Computed values

- ZrGeO4 (P-4m2): DFT (r2SCAN) formation energy per atom -2.49 eV atom⁻¹
- rocksalt CdSe: r2SCAN+rVV10 polycrystalline P-wave velocity 4.141 km/s, vt (polycrystal) 2.211 km/s, Debye temperature from elastic constants 259.5 K; vs measured: CdSe (P63mc): longitudinal speed of sound = 3.86 km/s (single crystal, 300 K, piezoelectrically active mode), transverse speed of sound = 1.54 km/s (300 K), Debye temperature = 181 K